First-principles data

At the the RPA on formation and cohesion (on PBEsol's orbitals) level, Rh1 Si4 Zr4 (No. 12) (remark: from hcp Zr) shows a compound formation energy from RPA total energies of -1.00 eV per atom.

At the the RPA on formation and cohesion (on PBEsol's orbitals) level, LaGaGe (I41md) shows a compound formation energy from RPA total energies of -0.81 eV per atom.